{"compound": "hexagonal Hf2Si", "space_group": "P-62m, #189", "method": "HSE06", "formation energy [eV per atom]": -0.73, "lab value": "Hf2Si (I4/mcm): formation enthalpy -190 kJ/mol (298 K)"}
{"compound": "trigonal Rh5Ni", "space_group": "P-3m1, #164", "method": "PBEsol+DMFT", "largest lasting moment of a d shell in the paramagnet [μB]": 0.285, "largest instantaneous moment of a d shell [μB]": 1.315, "mass enhancement of the quasiparticles": 1.405}
{"compound": "AlB2-type HfB2", "space_group": "P6/mmm", "system": "+2% uniaxial strain along [0001]", "method": "r²SCAN", "mean transverse strain [%]": -0.331}
{"compound": "orthorhombic AgZnTe2", "space_group": "Amm2, #38", "method": "PET-OMAD-S (machine-learned potential)", "bulk modulus [GPa]": 49}